DFT results

Crystal	Symmetry	Case	Theory	Remark	Result
Ge4SeS3	P-1	tantalum at an interstitial site, ordered alloy	r2SCAN+rVV10	the spin is unsure; a lower state may be missing	number of singly occupied orbitals in the +5 charge state 0.0; number of singly occupied orbitals in the +4 charge state 1; number of singly occupied orbitals in the +3 charge state 2; number of singly occupied orbitals in the +1 charge state 0.0; number of singly occupied orbitals in the -1 charge state 2; number of singly occupied orbitals in the -2 charge state 1
luzonite-type Ga3AlAs4	-	carbon dopant on a gallium site, ordered alloy	r2SCAN	-	number of singly occupied orbitals in the +1 charge state 0.0; number of singly occupied orbitals in the 0 charge state 1; number of singly occupied orbitals in the -1 charge state 0.0; on-site magnetic moment of C in the 0 charge state, integrated over the PAW sphere 0.13 Bohr magnetons
Zn4SeS3	P-43m	tungsten at an interstitial site, ordered alloy	r2SCAN	the spin is unsure; a lower state may be missing	number of singly occupied orbitals in the +3 charge state 3; number of singly occupied orbitals in the +2 charge state 2; number of singly occupied orbitals in the +1 charge state 1; number of singly occupied orbitals in the 0 charge state 0.0; number of singly occupied orbitals in the -1 charge state 3; on-site magnetic moment of W in the +3 charge state, integrated over the PAW sphere 2.29 Bohr magnetons
magnesium zinc selenide (MgZnSe2)	P-4m2	carbon dopant on a magnesium site, ordered alloy	r2SCAN+rVV10	the spin is unsure	number of singly occupied orbitals in the +2 charge state 0.0; number of singly occupied orbitals in the +1 charge state 1; number of singly occupied orbitals in the 0 charge state 0.0; number of singly occupied orbitals in the -1 charge state 1; on-site magnetic moment of C in the +1 charge state, integrated over the PAW sphere 0.42 Bohr magnetons; on-site magnetic moment of C in the -1 charge state, integrated over the PAW sphere 0.20 Bohr magnetons
InAlP2	P-4m2	Ba on Al's site	r2SCAN	-	number of singly occupied orbitals in the +2 charge state 1; number of singly occupied orbitals in the 0 charge state 1; number of singly occupied orbitals in the -1 charge state 0.0; on-site magnetic moment of Ba in the +2 charge state, integrated over the PAW sphere 0.02 Bohr magnetons
gallium aluminum phosphide (Ga3AlP4)	P-43m	carbon dopant on a gallium site, ordered alloy	r2SCAN	-	number of singly occupied orbitals in the +1 charge state 0.0; number of singly occupied orbitals in the 0 charge state 1; number of singly occupied orbitals in the -1 charge state 0.0; on-site magnetic moment of C in the 0 charge state, integrated over the PAW sphere 0.28 Bohr magnetons
tetragonal lead titanate	P4mm	gold dopant on a titanium site	r2SCAN	the spin is unsure	number of singly occupied orbitals in the +1 charge state 0.0; number of singly occupied orbitals in the 0 charge state 1; number of singly occupied orbitals in the -1 charge state 0.0; number of singly occupied orbitals in the -3 charge state 0.0; on-site magnetic moment of Au in the 0 charge state, integrated over the PAW sphere 0.29 Bohr magnetons
Al7BN8	Cm	lithium dopant on an aluminum site, alloy with ordered site occupancy, 4b crystallographic site with 4 adjacent nitrogen atoms, 1.90 Å away on average	r2SCAN	a lower state may be missing	number of singly occupied orbitals in the +4 charge state 0.0; number of singly occupied orbitals in the -1 charge state 1; number of singly occupied orbitals in the -2 charge state 0.0
gallium aluminum phosphide (GaAl3P4)	P-43m	boron at an interstitial site, ordered alloy	r2SCAN	the spin is unsure; a lower state may be missing	number of singly occupied orbitals in the +3 charge state 0.0; number of singly occupied orbitals in the +1 charge state 0.0; number of singly occupied orbitals in the 0 charge state 1; number of singly occupied orbitals in the -1 charge state 0.0; on-site magnetic moment of B in the 0 charge state, integrated over the PAW sphere 0.26 Bohr magnetons
hafnium silicate	I41/amd	rhenium dopant on a hafnium site	r2SCAN	the spin is unsure	number of singly occupied orbitals in the +3 charge state 0.0; number of singly occupied orbitals in the +2 charge state 1; number of singly occupied orbitals in the +1 charge state 2; number of singly occupied orbitals in the 0 charge state 3; number of singly occupied orbitals in the -1 charge state 4; number of singly occupied orbitals in the -2 charge state 1
indium aluminum phosphide (InAl3P4)	P-43m	rhenium dopant on an indium site, ordered alloy	r2SCAN	the spin is unsure	number of singly occupied orbitals in the +2 charge state 2; number of singly occupied orbitals in the +1 charge state 1; number of singly occupied orbitals in the 0 charge state 0.0; number of singly occupied orbitals in the -1 charge state 1; on-site magnetic moment of Re in the +2 charge state, integrated over the PAW sphere 1.40 Bohr magnetons; on-site magnetic moment of Re in the +1 charge state, integrated over the PAW sphere 0.73 Bohr magnetons